DFT results

Within Boltzmann equation in r2SCAN+rVV10, SmOAt (P4/nmm) (temperature: 300) is found to have a mean lattice thermal conductivity at 300 K by the Boltzmann equation in r2SCAN of 4.85 W/(m K), a lattice thermal conductivity in its worst direction at 300 K by the Boltzmann equation in r2SCAN of 0.86 W/(m K), a ratio of the lattice thermal conductivity in r2SCAN with dispersion forces at 300 K in the best direction to that in the worst of 7.9, a mean width of the phonons, as a share of their frequency, in r2SCAN with dispersion forces at 300 K of 1.4 % and a share of the lattice thermal conductivity that is tunnelling between modes at 300 K by the Boltzmann equation in r2SCAN of 1 %. Within Boltzmann equation in r2SCAN+rVV10, MgTb6O6Cl8 (P-3m1) (temperature: 300) is found to have a mean lattice thermal conductivity at 300 K by the Boltzmann equation in r2SCAN of 10.60 W/(m K), a ratio of the best direction's lattice thermal conductivity to the worst's at 300 K by the Boltzmann equation in r2SCAN of 29.82, a mean width of the phonons, as a share of their frequency, at 300 K by the Boltzmann equation in r2SCAN of 1.5 % and a share of the lattice thermal conductivity that is tunnelling between modes at 300 K by the Boltzmann equation in r2SCAN of 1 %. Within Boltzmann equation in r2SCAN+rVV10, matlockite-type dysprosium oxychloride (temperature: 300) is found to have a mean lattice thermal conductivity at 300 K by the Boltzmann equation in r2SCAN of 6.40 W/(m K), a lattice thermal conductivity in its worst direction at 300 K by the Boltzmann equation in r2SCAN of 1.89 W/(m K), a ratio of the lattice thermal conductivity in r2SCAN with dispersion forces at 300 K in the best direction to that in the worst of 4.6, a mean width of the phonons, as a share of their frequency, in r2SCAN with dispersion forces at 300 K of 1.9 % and a share of the lattice thermal conductivity that is tunnelling between modes at 300 K by the Boltzmann equation in r2SCAN of 2 %. TaO2I (Cmcm) (temperature: 300) was studied in Boltzmann equation in r2SCAN+rVV10, where its mean lattice thermal conductivity at 300 K by the Boltzmann equation in r2SCAN equals 12.59 W/(m K). YLaO2Te (P4/nmm) (temperature: 300) was studied in Boltzmann equation in r2SCAN, where its mean lattice thermal conductivity at 300 K by the Boltzmann equation in r2SCAN equals 4.75 W/(m K). Within Boltzmann equation in r2SCAN, Ce2AsON (P3m1) is found to have a mean lattice thermal conductivity at 300 K by the Boltzmann equation in r2SCAN of 10.71 W/(m K). YSiTe3 (R-3) (temperature: 300) was studied in Boltzmann equation in r2SCAN+rVV10, where its mean lattice thermal conductivity at 300 K by the Boltzmann equation in r2SCAN equals 3.33 W/(m K). Within Boltzmann equation in r2SCAN, CaAl2Si2-type BaMg2As2 (P-3m1) (temperature: 300, grain: 50) is found to have a mean lattice thermal conductivity at 300 K by the Boltzmann equation in r2SCAN of 6.16 W/(m K), a lattice thermal conductivity in its worst direction at 300 K by the Boltzmann equation in r2SCAN of 5.13 W/(m K), a ratio of the best direction's lattice thermal conductivity to the worst's at 300 K by the Boltzmann equation in r2SCAN of 1.30, a mean width of the phonons, as a share of their frequency, at 300 K by the Boltzmann equation in r2SCAN of 1.0 %, a share of the lattice thermal conductivity that is tunnelling between modes at 300 K by the Boltzmann equation in r2SCAN of 1 % and a lattice thermal conductivity in r2SCAN at 300 K in grains of 50 nm of 3.2 W/(m K).